Simulation summary

| compound | space group | case | method | electron affinity [eV] | experimental value |
|---|---|---|---|---|---|
| antimony tritelluride (Sb2Te3) | Pnma | 2D sheet, 1 monolayer | DFT (LDA) | 4.08 | - |
| aluminum nitride (AlN) | Fm-3m | (001) slab, 10.1 Å thick film | rVV10 | 1.86 | AlN (phase not stated): electron affinity 1.9 eV (clean surface, approximate) |